Computed values

TiS2 (space group P42/mnm, No. 136) was studied in PBE (remark: doubtful: it includes the strain energy of another functional's geometry), where its ΔH_f equals -1.18 eV atom⁻¹. Experimentally, TiS2 (hexagonal, P-3m1) has a formation enthalpy of -407.1 kJ/mol, or -1.406 eV/atom (298 K).
ordered CdS0.5Se0.5 (100) (space group Pmn21, No. 31) (8.3 Å thick) was studied in HSE06@PBE, where its calculated smallest direct gap equals 2.632 eV.
A Hf_La center (site 3 of 3) in La3ScO6 (space group R3, No. 146) (on 1 of 9 sublattice sites) was studied in PBEsol, where its total spin magnetic moment of the cell equals 1 μB and its largest on-site spin moment equals 0.088 μB.
ordered CoAs0.5Sb0.5 (010) (space group Cm, No. 8) (5.5 Å thick) was studied in LDA, where its density of states within about 0.2 eV of the Fermi energy equals 1.134 states/eV per atom.